Simulation summary

Q: What does LAK on r2SCAN geometries give for an In atom (bonded to 5 O at 2.03 to 2.24 Å) in amorphous InGaZnO4 (no defects, quench #3) (remark: such values missed their lab check, which had only other elements; a learned potential made the glass)?
A: The QCC C_Q for In-115 is -277 MHz.